First-principles data

Crystal; Space group; Case; Functional; Result
CsPbCoH6; Cm; -; DFT-HSE06; calculated band gap 2.82 eV
Sc2CuGa3; P3m1; -; PET-OMAD-S (machine-learned potential); bulk modulus B0 88 GPa
YSeF; C2/m; -; DSH; calculated minimum direct band gap 3.970 eV
MnFe2PdNi2; Pmmm; at 4.5 GPa; PBEsol+DMFT; "largest lasting magnetic moment of any d shell in the paramagnetic regime 2.984 μB; largest instantaneous d-shell moment m_inst 3.296 μB"